{"formula": "FeAsTe", "sg": "P21/c", "case": "-3% uniaxial strain along [010], other dimensions held", "xc": "GLLB-SC", "calculated VBM–CBM gap [eV]": 1.35}
{"formula": "Zr6GaAl", "sg": "P-6m2, hexagonal", "xc": "N12", "mean atomic volume [Å³/atom]": 20.4}
{"formula": "V2TiS5Te", "sg": "P3m1, trigonal", "xc": "r2SCAN+D3(BJ)", "ρ_calc [g/cc]": 4.191, "⟨d_NN⟩ [Å]": 2.421, "unit-cell parameter a [Å]": 3.299, "c-axis lattice parameter [Å]": 18.40, "mean bond length between the Ti site and its 6 nearest neighbours [Å]": 2.425}
{"formula": "CuAl3", "sg": "C2/c, monoclinic", "xc": "N12", "mean atomic volume [Å³/atom]": 14.6}
{"formula": "K2Na2MgZn3P4", "sg": "Fmm2", "xc": "DFT (PBEsol)", "lowest ω_opt(Γ) (< 0 if imaginary) [cm⁻¹]": 95.97}
{"formula": "2H-WSe2", "sg": "P63/mmc", "case": "at 3 GPa", "observed": "WSe2 (2H, P63/mmc) at ambient pressure: a = 3.286 Å; WSe2 (hexagonal, P63/mmc) at ambient pressure: density = 9 g/cm³", "xc": "r2SCAN+D3(BJ)", "unit-cell parameter a [Å]": 3.269, "c-axis lattice parameter [Å]": 12.62, "ρ_calc [g/cc]": 9.715, "⟨d_NN⟩ [Å]": 2.519, "d_min(Se–first shell) [Å]": 2.519, "d_max from Se to its first coordination shell [Å]": 2.519}
{"formula": "Hf2AlC", "sg": "R-3m, rhombohedral", "xc": "DFT (PBEsol)", "bulk elastic modulus [GPa]": 139}
{"formula": "YBS3", "sg": "C2/m", "case": "+1.5% biaxial strain in the (001) plane", "xc": "DFT (r2SCAN)", "remark": "without LO-TO splitting", "highest phonon wavenumber at q = 0 (without LO–TO splitting) [cm⁻¹]": 666}
{"formula": "KGaO2", "sg": "P63/mmc", "xc": "DFT (LDA)", "average electron effective mass [m_e]": 0.34}
{"formula": "WNbS2Se2", "sg": "P-6m2, hexagonal", "xc": "DFT (LDA)", "D(E) averaged from about 0.2 eV below to about 0.2 eV above E_F [states/eV per atom]": 0.496}
{"formula": "Zr3SeS2", "sg": "R32", "xc": "DFT (LDA)", "maximum zone-centre vibrational frequency of the computational cell [cm⁻¹]": 326.7, "ZrS–ZrSe mixing energy (P-6m2 endmembers as reference) [meV/atom]": 20.63}
{"formula": "Ag3Au3Zn4", "sg": "C2/m, monoclinic", "xc": "DFT (PBEsol)", "calculated VBM–CBM gap [eV]": 0.00}